r2SCAN+rVV10 run on hydroxylated α-cristobalite SiO2(101) (4.9 OH/nm², single silanols), etch step (*O)3SiH + HCl(g) → (*O)3SiCl + H2(g) (HCl replacing H), in-plane cell area of 1.63 nm² (remark: this method missed its lab check on barriers) finished: reaction barrier measured from the adsorbed initial state = 1.71 eV, transition-state energy relative to the separated reactants = 1.22 eV, reverse activation energy relative to the adsorbed products = 2.24 eV